We ran HSE06 ΔSCF on r2SCAN+rVV10 geometries on a surface O atom (bonded to H and Si, and to B of the adsorbate; 3.3 Å below the adsorbate-free surface's top heavy atom) beside intact adsorbed BCl3 on trimethylsilylated α-cristobalite SiO2(101) (2.4 OSiMe3/nm², 2.4 OH/nm²) (θ = 0.61 nm⁻²) (remark: its lab check passed, but had no case like this; one of several forms of this termination; at best metastable, as a reacted form is lower) and found that its oxygen 1s ionisation energy referred to the adsorbate-free surface's vacuum level after calibration against a single measured line is 539.74 eV and its O 1s chemical shift referenced to the substrate's own O 1s line is 2.52 eV.